First-principles data

We ran DFT (PBEsol) on Zr2CoNiBi2 (P-4m2) and found that its electronic density of states near the Fermi level (within about 0.4 eV) is 0.508 states/eV per atom, its arithmetic mean of the Voigt and Reuss shear moduli is 61.67 GPa, its Young's modulus (Voigt–Reuss–Hill average) is 159.2 GPa, its Voigt-Reuss-Hill Poisson ratio ν_VRH is 0.290, its longitudinal sound velocity vl (polycrystalline) is 4.530 km s⁻¹ and its isotropic aggregate VS is 2.462 km s⁻¹.
When Ag₃Cu (R3̄m, No. 166) is calculated with EAM (force field) (remark: without LO-TO splitting), the highest-frequency Γ mode without LO–TO splitting is 203 1/cm.
We ran LDA+U on a Cd_Cu center in CaCuO₂ (P4/mmm, No. 123) (Cd doping level: 12.5%) and found that its electronic density of states near the Fermi level (within about 0.4 eV) is 0.155 states/eV per atom.
When Ga₇InPSb₇ (Cm, No. 8) is calculated with DFT (r2SCAN), the unit cell dimension a is 28.24 Å, the cell parameter along the b axis is 4.322 Å and the c-axis lattice parameter is 7.475 Å.